Computed values

Within WC, Pt7Co (Fm-3m) (on the lattice of Ru7Co) is found to have a density of states N(E) averaged over approximately E$_{F}$ ± 0.2 eV of 1.270 states/eV per atom, a spin polarization ratio near the Fermi energy of -22.03 % and a largest local spin magnetic moment μ$_{spin}$ of 1.914 μB.
Within r2SCAN, Mg$_{2}$MnSe$_{3}$ (Imm2) (spins up-up-down) is found to have a largest local spin magnetic moment μ$_{spin}$ of 4.406 μB and a relative total energy (ferromagnetic start = 0) of -23.35 meV per Mn atom.
beta-cristobalite SiO2 (I-42d) (+2.4% biaxial strain in the (100) plane, other dimensions held) was studied in non-SCC DFTB (tight binding), where its total energy per atom referenced to zero strain equals 6.098 meV/atom and its average in-plane stress (σ$_{xx}$ + σ$_{yy}$)/2 (tensile > 0) equals 2.854 GPa.
Mg$_{2}$BeCd$_{3}$Te$_{6}$ (P3m1) was studied in LDA, where its calculated E$_{g}$ (direct) equals 0.918 eV.
Within PBEsol, Fe$_{3}$GaZn$_{2}$ (P4/mmm) (remark: doubtful) is found to have a total magnetic moment per atom of 0.98 μ_B/atom.
Within HSE06, Ta3Ge (I-4) is found to have a density of states N(E) averaged over approximately E$_{F}$ ± 0.4 eV of 0.465 states/eV per atom.
K$_{2}$PdS$_{2}$ (Cmc2$_{1}$) was studied in PBEsol, where its electron band mass equals 0.74 m_e.
In experiments on Sr2LaFe3O9 (phase not stated), the ordered moment is 2.8 μB (for Fe, Fe5+ site, charge-ordered state, approximate, neutron diffraction). Sr2LaFe3O9 (P-3m1) was studied in PBEsol, where its density of states N(E) averaged over approximately E$_{F}$ ± 0.4 eV equals 0.327 states/eV per atom, its spin polarization ratio near the Fermi energy equals -50.89 % and its largest local spin magnetic moment μ$_{spin}$ equals 2.684 μB.